Crystal & Space group & Functional & Average interband ε₂ between 800 and 2500 nm \\
\hline
Sr4GaSn3 & Pmm2 & r²SCAN & 8.5 \\
BaPdAlSi₂ & I4̄m2 & r²SCAN & 17 \\
Ru2Si & I4/mmm & r²SCAN & 30 \\
CaRhIr$_{2}$Ga$_{4}$ & R$\bar{3}$m, no. 166 & r²SCAN & 28 \\
Hf$_{3}$ZnIn$_{2}$ & P4/mmm, no. 123 & r²SCAN & 38 \\
Sr2AuGaN & P21/m & r²SCAN & 18 \\
TiPt$_{6}$Zn & P4/mmm, no. 123 & r²SCAN & 38 \\
Y$_{8}$PTe$_{4}$S$_{3}$ & R$\bar{3}$m, no. 166 & r²SCAN+rVV10 & 25 \\
TiCoIn & P$\bar{6}$2m, no. 189 & r²SCAN & 29 \\
Rh5IrPt2 & I4/mmm & r²SCAN & 84 \\
HfTiNi$_{4}$Al$_{2}$ & P$\bar{6}$m2, no. 187 & r²SCAN & 22 \\
CaMgAu$_{6}$ & P4/mmm, no. 123 & r²SCAN & 28 \\
Zr$_{6}$CuSb$_{2}$ & P$\bar{6}$2m, no. 189 & r²SCAN & 30 \\
Au$_{8}$Si & I4/mmm, no. 139 & r²SCAN & 50 \\
CoPtSi$_{4}$ & R$\bar{3}$m, no. 166 & r²SCAN & 27 \\
ordered YGe$_{0.5}$Si$_{0.5}$ & P2$_{1}$/m, no. 11 & r²SCAN & 17 \\
Mo2CrB2 & Immm & r²SCAN & 49 \\
Hf4Co3Ru & I4/mmm & r²SCAN & 19 \\
La$_{2}$ZnSb$_{4}$ & P$\bar{4}$m2, no. 115 & r²SCAN+rVV10 & 14 \\
Sr$_{2}$Ag$_{12}$In$_{5}$ & R$\bar{3}$m, no. 166 & r²SCAN & 65 \\
ScWC$_{2}$ & R$\bar{3}$m, no. 166 & r²SCAN & 15 \\
CaZnSi & Pnma, no. 62 & r²SCAN & 9.2 \\
Ca$_{2}$Pd$_{2}$Cu$_{4}$P$_{5}$ & I4/mmm, no. 139 & r²SCAN & 18 \\
LaGa & Pm-3m & r²SCAN & 38 \\